First-principles data

According to DFT-r2SCAN, Tb12Re5C15 [No. 189] has an ε2 at 3 eV excluding the intraband (Drude) term of 12 and an ε2 at 5 eV excluding the intraband (Drude) term of 7.7. At the DFT-r2SCAN level, Y4MgS5 [No. 87] shows an ε2 at 0.5 eV excluding the intraband (Drude) term of 48, an ε2 at 0.75 eV excluding the intraband (Drude) term of 40, an ε2 at 1 eV excluding the intraband (Drude) term of 20, an ε2 at 1.25 eV excluding the intraband (Drude) term of 9.0, an ε2 at 1.5 eV excluding the intraband (Drude) term of 5.6 and an ε2 at 2 eV excluding the intraband (Drude) term of 3.3. At the DFT-r2SCAN level, Ru2HfGa [No. 123] shows an ε2 at 0.5 eV excluding the intraband (Drude) term of 35, an ε2 at 0.75 eV excluding the intraband (Drude) term of 18, an ε2 at 1 eV excluding the intraband (Drude) term of 7.0, an ε2 at 1.25 eV excluding the intraband (Drude) term of 7.9, an ε2 at 1.5 eV excluding the intraband (Drude) term of 12 and an ε2 at 2 eV excluding the intraband (Drude) term of 12. At the DFT-r2SCAN level, Zr4IrAl [No. 97] shows an ε2 at 3 eV excluding the intraband (Drude) term of 12 and an ε2 at 5 eV excluding the intraband (Drude) term of 10. At the r2SCAN+rVV10 level, KLiAg2Cl6 [P1] shows an ε2 at 0.5 eV excluding the intraband (Drude) term of 28, an ε2 at 0.75 eV excluding the intraband (Drude) term of 5.5, an ε2 at 1 eV excluding the intraband (Drude) term of 3.6, an ε2 at 1.25 eV excluding the intraband (Drude) term of 7.2, an ε2 at 1.5 eV excluding the intraband (Drude) term of 3.8 and an ε2 at 2 eV excluding the intraband (Drude) term of 2.5. At the DFT-r2SCAN level, LaRhPdAs2 [No. 129] shows an ε2 at 0.5 eV excluding the intraband (Drude) term of 52, an ε2 at 0.75 eV excluding the intraband (Drude) term of 29, an ε2 at 1 eV excluding the intraband (Drude) term of 24, an ε2 at 1.25 eV excluding the intraband (Drude) term of 22, an ε2 at 1.5 eV excluding the intraband (Drude) term of 18 and an ε2 at 2 eV excluding the intraband (Drude) term of 9.3. According to DFT-r2SCAN, Y3Pt2Ga4 [C2/m] has an ε2 at 0.5 eV excluding the intraband (Drude) term of 57, an ε2 at 0.75 eV excluding the intraband (Drude) term of 40, an ε2 at 1 eV excluding the intraband (Drude) term of 40, an ε2 at 1.25 eV excluding the intraband (Drude) term of 41, an ε2 at 1.5 eV excluding the intraband (Drude) term of 30 and an ε2 at 2 eV excluding the intraband (Drude) term of 18. According to DFT-r2SCAN, Mg6Ni2In [No. 71] has an ε2 at 0.5 eV excluding the intraband (Drude) term of 107, an ε2 at 0.75 eV excluding the intraband (Drude) term of 65, an ε2 at 1 eV excluding the intraband (Drude) term of 38, an ε2 at 1.25 eV excluding the intraband (Drude) term of 32, an ε2 at 1.5 eV excluding the intraband (Drude) term of 29 and an ε2 at 2 eV excluding the intraband (Drude) term of 23. According to DFT-r2SCAN, Ca2Rh2Sn3 [C2/m] has an ε2 at 3 eV excluding the intraband (Drude) term of 13 and an ε2 at 5 eV excluding the intraband (Drude) term of 7.9. According to DFT-r2SCAN, Cu4AuZn8 [I4/mmm] has an ε2 at 3 eV excluding the intraband (Drude) term of 9.7 and an ε2 at 5 eV excluding the intraband (Drude) term of 5.0. At the DFT-r2SCAN level, HfZrAgAu [P4mm] shows an ε2 at 3 eV excluding the intraband (Drude) term of 15 and an ε2 at 5 eV excluding the intraband (Drude) term of 7.9. At the DFT-r2SCAN level, Sc2MgRuC [No. 123] shows an ε2 at 3 eV excluding the intraband (Drude) term of 12 and an ε2 at 5 eV excluding the intraband (Drude) term of 7.9.